DFT results

r²SCAN gives orthorhombic Li$_{3}$AlAs$_{2}$ (Ibam) a magnetic moment per atom of 0.0 Bohr magnetons per atom.